Computed values

When germanium incorporated on the aluminum sublattice adjacent to sulfur incorporated on the nitrogen sublattice (Ge_Al–S_N) in wurtzite aluminum nitride (charge 0, atom: Ge with 3 N at 2.00 Å, 2 Al at 2.47 to 2.48 Å and 1 S at 2.49 Å, part of the defect) is calculated with HSE06 ΔSCF on r²SCAN geometries (remark: such values missed their lab check), the core-level Ge 2p binding-energy shift (relative to Ge on Al's site at charge +1) is -2.15 eV.
We ran HSE06 ΔSCF on a Ge atom (bonded to 4 Ge at 2.43 to 2.48 Å; 3.3 Å from the defect's centre; 5.0 Å into the Ge from the interface) at interstitial H (charge +1; 7.3 Å into the Ge from the interface) in a stack of GeO2 film on the Ge(001) substrate (remark: atoms' shifts narrowly missed their lab check; one small model of the interface) and found that its core-level Ge 2p binding-energy shift (relative to the same atom without the defect) is 0.36 eV.
When a Ge atom (bonded to 4 Si at 2.41 to 2.62 Å; 3.5 Å from the defect's centre; 6.4 Å into the Si0.75Ge0.25 from the other interface) at a Ge vacancy (charge -2; 7.6 Å into the Si0.75Ge0.25 from the interface) in a stack of fully strained Si0.75Ge0.25 on Si(001) is calculated with r²SCAN ΔSCF on HSE06 geometries (remark: atoms' shifts narrowly missed their lab check; one small model of the interface), the core-level Ge 2p binding-energy shift (relative to the mean line inside the Si0.75Ge0.25 without the defect) is -0.84 eV.
When gallium incorporated on the silicon sublattice adjacent to phosphorus incorporated on the germanium sublattice (Ga_Si–P_Ge) in zinc-blende Si0.5Ge0.5 (an ordered alloy, charge 0, atom: Ge with 3 Si at 2.38 to 2.40 Å and 1 Ga at 2.42 Å, 2.4 Å from the defect) is calculated with r²SCAN ΔSCF (remark: such values missed their lab check; one k-point can split like atoms by about 0.3 eV), the core-level Ge 2p binding-energy shift (relative to the perfect crystal) is -0.32 eV, the initial-state part of the Ge 2p shift (relative to the perfect crystal) is -0.30 eV and the final-state (screening) part of the Ge 2p shift (relative to the perfect crystal) is -0.02 eV.